Formula; Symmetry; Case; Method; Remark; Result
wurtzite AlN; P63mc; Al on N's site, charge +1, spin 3/2, about C3v symmetry, nucleus: Al with 3 N at 1.85 to 1.86 Å and 1 Al at 2.37 Å, 2.37 Å from the atom with the most spin, mean of 3 alike; r2SCAN on HSE06 geometries; the isotropic part lacks core polarization; "a_iso(²⁷Al) 71.1 MHz; axial part b of the aluminum-27 hyperfine interaction (A∥ = A_iso + 2b) 9.27 MHz"
CaAuCd; Pnma; r2SCAN structure, axes b < a < c; r2SCAN + Boltzmann transport with a constant mean free path; "this method missed its lab check; a component's sign depends on the scattering that is assumed; the bands' parts of the mean Hall coefficient nearly cancel, so unequal scattering could change even its sign"; "ordinary low-field Hall coefficient RH for B ∥ a at 295 K (negative for electrons) 3.04 ×10⁻¹⁰ m³/C; ordinary Hall coefficient R0 at 295 K in a weak field parallel to b (negative for electron-like carriers) -2.13 ×10⁻¹⁰ m³/C; low-field ordinary Hall coefficient RH at 295 K for B ∥ c 1.43 ×10⁻¹⁰ m³/C; direction-averaged ordinary low-field Hall coefficient RH at 295 K (negative for electrons) 0.778 ×10⁻¹⁰ m³/C"
rhombohedral-stacked WSe2 bilayer in the AbA BcB configuration; -; bottom-up stacking notation, uppercase anions, clamped-ion calculation with symmetric dual-gate doping and 300 K carriers, vacuum potentials extrapolated to the plane halfway between the outermost atoms and taken as top minus bottom; rev-vdW-DF2; the same calculation in r2SCAN+rVV10 missed its lab check; "out-of-plane potential step at hole sheet concentration ps = 3×10¹³ cm⁻² -26.5 mV; out-of-plane potential step at hole sheet concentration ps = 1×10¹³ cm⁻² -43.8 mV; out-of-plane potential step at hole sheet concentration ps = 0.3×10¹³ cm⁻² -50.5 mV; step in electrostatic potential with no mobile charge carriers -53.4 mV; potential jump when doped with 0.3×10¹³ e⁻/cm² -49.1 mV; potential jump when doped with 1×10¹³ e⁻/cm² -40.5 mV"
a-Si3N4 slab terminated by NH2 (4.3 nm⁻²) and NH (4.3 nm⁻²); -; "reaction [C5H7O2]* + Ru(C6H6)(chd) → [C5H7O2]Ru(C6H6)* + chd (Ru(C6H6)(chd) = (benzene)(1,3-cyclohexadiene)ruthenium) at a full inhibitor layer of acetylacetone (enol) (bound by Hacac + NH2* → C5H7O2* + NH3; 3.4 per nm²), A = 1.16 nm² per cell"; r2SCAN+rVV10; "not checked against measurements; its edge-sharing tetrahedra may be unusually reactive; one patch of a glass that a learned potential made; the slab has a lower form"; reaction energy to the fully separated products, referenced to the separated reactants 2.78 eV
the aqueous cleavage of the Si-Si bond of Si(SiH3)3-SiH3 (a cluster model of silicon) by HF; -; 3 further explicit waters, etchant at 1 mol/L, associative path; PBE0-D3(BJ)/SMD//B3LYP-D4; this method missed its lab check; "reactant-complex free energy at 25 °C, referenced to the free reactants 32.2 kJ/mol; Gibbs energy of activation Δ‡G for TS1 measured from the isolated reactants (formation of the Si-F bond, 25 °C) 135.5 kJ/mol; Gibbs free energy of the intermediate (adduct) relative to the separated reactants at 25 °C 108.7 kJ/mol; Gibbs free energy change from the separate reactants to transition state 2 (Si–Si bond rupture with 2 H transfers) at 25 °C 147.4 kJ/mol; Gibbs free energy of the product complex relative to the separated reactants at 25 °C 8.0 kJ/mol"
rutile TiO2 with 2 Ti replaced by Ga and 1 oxygen vacancy in a supercell of 12 formula units; -; lowest arrangement found, stress-free, space group Pmm2, the ideal rutile cell's axes a ≤ b; GGA-PBEsol; "not checked against measurements; its symmetry isn't settled; undoped rutile TiO2 comes out much too soft; includes local shifts around the defects"; "average a-axis polar displacement of titanium atoms 0.003 angstrom; mean Ti polar displacement along the b axis 0.003 angstrom; mean polar displacement Δ_Ti along c 0.000 angstrom"
a-SiO2 in the dried state (surface concentration of free OH: 1.4/nm²) with Si sites that are strained and exposed; -; (dimethylamino)trimethylsilane adsorbed, A = 1.45 nm² per cell; ωB97M-V//r2SCAN+rVV10; "not checked against measurements; one patch of a glass that a learned potential made; the slab has a lower form"; adsorption energy of the intact molecule, negative when bound -1.93 eV
bare C54-TiSi2(001); -; "surface Ti atom (bonded to 8 Si, and to 2 N of the adsorbate; 1.8 Å below the adsorbate-free surface's top heavy atom) beside intact adsorbed N2, coverage 0.64 per nm²"; r2SCAN on r2SCAN+rVV10 geometries; "the thin slab distorts; the surface is metastable, as it has a lower form; a bond of the surface opens"; "initial-state Bader charge of Ti (no core hole) 1.37 e; Q_Bader of Ti (final state, incl. core-hole charge) 0.96 e"
hydroxylated α-Al2O3(0001), with 15.3 bridging OH per nm²; -; cell's unreacted O-H bonds (16, held in place) around the step O-H* + SiMe3(NMe2) → O-SiMe3* + HNMe2, 1.4 nm² cell; PBEsol Born charges; "not checked against measurements; rough, from few k-points"; total integrated IR intensity of their stretching bands before the step (out-of-plane polarization) 97 km/mol
4H-SiC(0001) slab with every top-layer silicon atom terminated by one hydrogen atom; -; reaction Si-H* + MoOCl4 → Si-MoOCl3* + HCl, A = 0.98 nm² per cell; HSE06-D3(BJ)//r2SCAN+rVV10; "r2SCAN+rVV10 missed its lab check on barriers; a lower path may exist; a spin crossing wasn't calculated; on the hexagonally stacked one of this polytype's two terraces"; TS energy relative to separated reactants 1.96 eV
amorphous HfO2 and amorphous SiO2 between TiN(001) electrodes with 1.7 more O per nm²; -; "O atom (bonded to 2 Si at 1.62 Å with an angle of 128°; 4.3 Å into the amorphous SiO2 from the electrode's outer plane) in a stack"; LAK ΔSCF on r2SCAN geometries; "atoms' shifts narrowly missed their lab check; one small model of the interface; the oxide's binding energies are probably too high"; O 1s CEBE (zero at EF, scale calibrated to one measured line) 532.66 eV
neutral B atom interacting with a neutral Cl atom in vacuum; -; lowest electronic state found, relative to the separated-atom limit; scalar-relativistic PBE0; not checked against measurements; "interatomic potential at 0.7 Å 101.6 eV; interatomic potential at 0.8 Å 64.38 eV; interatomic potential at 0.9 Å 37.95 eV; interatomic potential at 1 Å 20.58 eV; interatomic potential at 1.1 Å 9.648 eV; interatomic potential at 1.2 Å 2.953 eV"